DFT results

Crystal  Symmetry  Case  Method  Remark  Result
heavily bismuth-doped 3C-SiC (F-43m, doping concentration 3.0×10²¹ cm⁻³, 6.25% C-site substitution)  -  periodically doped with neutral impurities, r2SCAN cell parameters from before doping, excluding SOC  r2SCAN  not checked against measurements; the valence band edge is ill-defined  doping-induced shift of the lowest sublevel of the split valence band edge -0.732 eV; spectral weight w of the lowest-lying state split from the VB edge 48 %; shift of the second-lowest VBM sublevel (doped − undoped) 0.847 eV; Bloch spectral weight of the second level of the split VBM in order of increasing energy 46 %
w-AlN with 25% B on the cation sublattice, ordered as complete columns parallel to c  -  unstrained single-domain Al36B12N48 supercell  r²SCAN+rVV10  not checked against measurements  elastic stiffness C11 457 GPa; elastic stiffness C12 155 GPa; elastic stiffness C13 129 GPa; elastic stiffness C33 384 GPa; elastic stiffness C44 146 GPa
cubic nickel disilicide  Fm-3m  chlorine in an interstitial position (Cl_i)  PBEsol  not checked against measurements; the real crystal may never be dilute in its defects; a host atom left its site as it relaxed; may depend on the cell's size  relative formation energy of Cl (most stable site = 0) under extreme Ni-rich conditions, at which a native defect forms at no energy cost 2.57 eV; relative formation energy of Cl (most stable site = 0) under extreme Si-rich conditions, at which a native defect forms at no energy cost 1.92 eV; relative formation energy of Cl (most stable site = 0) at chemical potentials midway between the two limits 2.22 eV
the gas-phase dissociation SbH2Me → SbHMe + H  -  -  B2GP-PLYP-D3(BJ)//ωB97X-D3(BJ)  not checked against measurements  bond dissociation energy (BDE) at 0 K 2.71 eV
bare Ru(0001) slab  -  TiCl4 adsorbed on a full inhibitor layer of aniline (bound by aniline → C6H6N* + ½ H2; 1.9 per nm²), 1.57 nm² slab cell, gas phase at 10 Pa  transition-state theory on rev-vdW-DF2//r²SCAN+rVV10  not checked against measurements; with estimated vibrations  log10 θeq of the intact molecule at 250 °C, neglecting reactions 0.0
one platinum atom incorporated on the aluminum sublattice of CoAl at 4.1 Å below the Al/Co-terminated (110) face  -  -  BEEF-vdW on rescaled rev-vdW-DF2 geometries  the same calculation in rev-vdW-DF2 missed its lab check on pure metals; run without spin, though it may be magnetic  Pt_Al defect formation energy with chemical potentials from solid Pt and solid Al 1.90 eV
Si(100)-(2×1), with one H on each dimer atom, carrying the product of Mo(CO)6 → Mo(CO)5* + CO  -  H2 adsorbed, 1.18 nm² cell, gas at 10 Pa  transition-state theory on HSE06-D3(BJ)//r²SCAN+rVV10  not checked against measurements  log10 θeq of the intact molecule at 250 °C, neglecting reactions -6.8
alpha-ThSi2-type lanthanum disilicide  -  grain-boundary-free, perfectly rough surfaces (p = 0), orientationally averaged  r²SCAN + SOC + a Boltzmann size-effect model  not checked against measurements; its bulk resistivity comes from a calculation that missed its lab check  electrical resistivity as a 5 nm thin film at 295 K 37.5 μΩ-cm; electrical resistivity as a 10 nm thin film at 295 K 30.2 μΩ-cm; electrical resistivity as a 20 nm thin film at 295 K 26.4 μΩ-cm; electrical resistivity as a 50 nm thin film at 295 K 24.3 μΩ-cm
gas-phase reaction AlMe2Cl(PMe3) → AlMe2Cl + PMe3  -  -  ωB97M-V//PBE0-D3(BJ)  this method missed its lab check  reaction enthalpy for bond cleavage at 298 K 100.7 kJ mol⁻¹; G(products) − G(reactants) at 298 K and 1 bar 52 kJ mol⁻¹; G(products) − G(reactants) at 500 K and 1 bar 18 kJ mol⁻¹; G(products) − G(reactants) at 700 K and 1 bar -15 kJ mol⁻¹
Co at the Σ9 (221)[1-10] symmetric tilt grain boundary in fcc Cu  -  substituting for Cu, 5.21 solute atoms per nm²  PBEsol + Landauer transport  the same calculation in r2SCAN missed its lab check on pure metals' clean boundaries; the solute hardly binds there; the solute's site lies off the boundary plane; what a magnetic solute adds depends strongly on the functional  increase in resistance-area product over the clean boundary 0.264 fΩ m²; AR 0.509 fΩ m²; mean electron reflection probability 36.7 %; specific Landauer conductance (per unit area) 0.7213 ×10¹⁵ S/m²
S_i (within the layer) in free-standing monolayer WSSe (Janus 2H)  -  -  dielectric-dependent range-separated hybrid r²SCAN  the same atoms are lower as another defect; such values missed their lab check  (+/2+) level relative to the valence band maximum -0.15 eV; (+/2+) level's depth below the conduction band minimum 2.91 eV; defect level ε(+2/+1) with respect to the vacuum level -6.26 eV; (0/+) level relative to the valence band maximum 0.73 eV; (0/+) level's depth below the conduction band minimum 2.04 eV; defect level ε(+1/0) with respect to the vacuum level -5.39 eV
porous OSG (SiCOH) with CH3/Si = 2/3 (Si27C18O45H54 cell)  -  one Cl2 molecule  transition-state theory on PBE0-D3(BJ) on r²SCAN+rVV10 geometries  not checked against measurements; the glass is a bond-switching model; for the intact gas, which may also react with the glass; uncertain by an order of magnitude or more; a real film may be far more permeable; in some cells what the saddle joins is unconfirmed, or one of the path's saddles is unconfirmed, so the barrier may be too low, or the top is approximate, as no saddle converged, or a lower path may be missing, or the barrier is only a lower bound for its path  log10 of the permeability coefficient in mol/(m·s·Pa) at infinite dilution and 200 °C, median over 5 simulation cells -12.2; log10 of the permeability coefficient in mol/(m·s·Pa) at infinite dilution and 400 °C, median over 5 simulation cells -12.7
neutral Ar atom interacting with a neutral Ge atom in vacuum  -  best candidate found for the electronic ground state  scalar-relativistic r²SCAN  -  energy of the next electron configuration found above the lowest at 2.8 Å separation 0.60 eV
SiH2Br2* → SiH2Br* + Br* on Mo(110)  -  -  harmonic transition-state theory on RPBE//rev-vdW-DF2  it probably has a faster way to split; further bonds break past the saddle  log10 of the forward rate coefficient in s⁻¹ at 200 °C 11.1; log10 of the forward rate coefficient in s⁻¹ at 300 °C 11.4; log10 of the forward rate coefficient in s⁻¹ at 400 °C 11.7; log₁₀(k_−1/s⁻¹), reverse step, per site with θ = 1 for each reacting adsorbate, T = 300 °C 1.6; base-10 logarithm of the reactive sticking coefficient at 300 °C 0.0
Al2Lu  Fd-3m  interstitial Al  LAK + defect scattering theory  not checked against measurements; a host atom left its site as it relaxed  residual resistivity increase per at.% of defects, dilute limit 25.8 μΩ cm per at.%
dissociation of adsorbed CH2CCH into adsorbed CH2C and adsorbed CH on the Ru/Si-terminated (110) surface of CsCl-type RuSi  -  -  RPBE//rev-vdW-DF2  -  activation energy (Ea) relative to the adsorbed reactant state 0.95 eV